DFT results

ωB97M-V/SMD//B3LYP-D4 gives the reaction in water in which H$_2$O$_2$, acting with the H$_3$O⁺ cation, oxidizes the In–As bond of In(OH)$_2$(H$_2$O)-AsH$_2$ (a molecular model of InAs) (3 extra explicit H2O, preassociated etchant at 1 mol/L, multistep oxidation) (remark: this method missed its lab check; includes the metal's uptake of water; the metal may hold too few waters) a reactant complex (RC) electronic energy relative to infinitely separated reactants of -130.5 kJ mol⁻¹, an electronic energy of the first intermediate relative to the separated reactants (with the bond whole and no new group other than water on the metal after the oxidant has split) of -372.6 kJ/mol, an electronic energy change from the isolated reactants to transition state 2 (2 transfers of hydrogen) of -355.4 kJ mol⁻¹, an electronic energy of the second intermediate relative to the separated reactants (with the bond whole and no new group other than water on the metal after the oxidant has split) of -389.0 kJ/mol, an electronic energy of TS3 (In–O bond formation) relative to separated reactants of -372.3 kJ mol⁻¹ and an electronic energy of the third intermediate relative to the separated reactants (with the bond whole and a new group other than water on the metal after the oxidant has split) of -388.7 kJ/mol.
ωB97M-V/SMD//B3LYP-D4 predicts that Si–N bond scission by aqueous HF/CH3COOH in the SiN_x model cluster Si(NH$_2$)$_3$-NHSiH$_3$ (associative route in 1 M pre-associated etchant with 3 extra explicit solvent waters) (remark: this method missed its lab check) has a reactant complex (RC) electronic energy relative to infinitely separated reactants of -75.1 kJ mol⁻¹, an electronic energy of the first transition state (Si-F bond formation) relative to the separated reactants of -69.3 kJ mol⁻¹, a ΔE$_{el}$ (separated reactants → INT1 adduct) of -121.7 kJ mol⁻¹, an electronic energy of TS2 (H transfer) relative to the separated reactants of -100.9 kJ mol⁻¹, an electronic energy of the addition intermediate Int2 relative to the separated-reactant asymptote of -126.8 kJ mol⁻¹ and a third-step (Si–N bond scission) transition-state electronic energy relative to the reactants at infinite separation of -84.0 kJ mol⁻¹.
ωB97M-V/SMD//B3LYP-D4 gives the aqueous cleavage of the Si-H bond of Si(SiH3)3-H (a cluster model of silicon) by OH⁻ with N(CH3)4⁺ (associative route in 1 M pre-associated etchant with 3 extra explicit solvent waters) (remark: this method missed its lab check) a reactant complex (RC) electronic energy relative to infinitely separated reactants of -25.3 kJ mol⁻¹, an electronic energy of the first transition state (Si-O bond formation) relative to the separated reactants of -16.8 kJ mol⁻¹, a ΔE$_{el}$ (separated reactants → INT1 adduct) of -37.5 kJ mol⁻¹, an electronic energy of the second saddle point (Si-H breaking) relative to the separated-reactant asymptote of 8.7 kJ mol⁻¹, an electronic energy change from the isolated reactants to the second intermediate (bond cleaved, center bearing a new group) of 11.4 kJ mol⁻¹ and a ΔE$_{elec}$ of the third TS (2 H transfers) relative to the isolated reactants of 28.3 kJ mol⁻¹.
ωB97M-V/SMD//B3LYP-D4 gives the wet-etch step in which aqueous F⁻ breaks the Si-C bond of the SiC or SiCO model cluster Si(OH)$_3$-C(SiH$_3$)$_3$ (with 3 extra explicit water molecules and 1 M etchant, via an associative route) (remark: this method missed its lab check) a reactant complex (RC) electronic energy relative to infinitely separated reactants of -66.0 kJ mol⁻¹, an electronic energy of the first transition state (Si-F bond formation) relative to the separated reactants of -32.9 kJ mol⁻¹, a ΔE$_{el}$(separated reactants → intermediate adduct) of -46.6 kJ mol⁻¹, an electronic energy ΔE$_{el}$ of the second TS (H transfer with rupture of the Si–C bond) referenced to the infinitely separated reactants of 13.2 kJ mol⁻¹ and an electronic energy ΔE of the product complex referenced to the free reactants of -112.1 kJ mol⁻¹.